First-principles data

Task: estimate the r2SCAN meta-GGA result for Fe$_{2}$MnGe$_{3}$ [Cmmm, no. 65].
Answer: formation energy -0.04 eV/atom

Task: estimate the r²SCAN+rVV10 result for AlCuTe$_{2}$ [I$\bar{4}$2d, no. 122].
Answer: formation energy -0.40 eV/atom

Task: estimate the r2SCAN meta-GGA result for Hf16Ni31InAl16 [I-43m].
Answer: net magnetic moment 0.00 μB/atom

Task: estimate the r2SCAN meta-GGA result for Y$_{2}$LaSbN [Cmcm, no. 63].
Answer: bulk modulus 81 GPa

Task: estimate the r²SCAN+rVV10 result for AgLiSiS$_{3}$ [C222$_{1}$, no. 20].
Answer: shear modulus 16 GPa and Young's modulus 43 GPa

Task: estimate the r²SCAN+U result for Mg4NiMn2FeO8 [I4/mmm].
Answer: net magnetic moment 0.12 μB/atom

Task: estimate the r2SCAN meta-GGA result for MgB$_{2}$C$_{2}$ [Pmc2$_{1}$, no. 26].
Answer: density 2.44 g/cm³, energy above competing phases 37 meV/atom and cohesive energy 6.04 eV/atom

Q: What does r2SCAN meta-GGA give for Ta$_{28}$O$_{33}$ [Cmmm, no. 65]?
A: The net magnetic moment is 0.00 μB/atom.

Q: What does r2SCAN meta-GGA give for the (103) surface of AcNiRu [Imma] (remark: perhaps lowered by a distortion)?
A: The surface energy is 1.03 J/m2.

Task: estimate the r2SCAN meta-GGA result for the Ga$_{4}$ZnCuNbTi (111) surface [P4/mmm, no. 123].
Answer: surface energy 1.68 J/m2

Task: estimate the r2SCAN meta-GGA result for the Sn$_{6}$Cu$_{3}$Ir$_{8}$Zr$_{7}$Sc$_{3}$Li$_{4}$Sb$_{4}$ (401) surface [Cm, no. 8] (remark: may be polar).
Answer: surface energy 1.61 J/m2

Task: estimate the r2SCAN meta-GGA result for Zn$_{2}$SiO$_{4}$ [I$\bar{4}$2d, no. 122].
Answer: hole self-trapping energy 0.47 eV and depth of the self-trapped hole's level 1.39 eV